At the r2SCAN meta-GGA level, the (11-20) face of lead cadmium tin sulfide Pb$_2$CdSn$_2$S$_5$ (#166) (8.1 Å film) shows an E$_{vac}$ − E$_{CBM}$ of 3.30 eV.
According to DFT (PBEsol), ordered AlP$_{0.6}$As$_{0.4}$(010) surface (#8) (3.9 Å film) has an E$_{vac}$ − E$_{CBM}$ of 3.84 eV.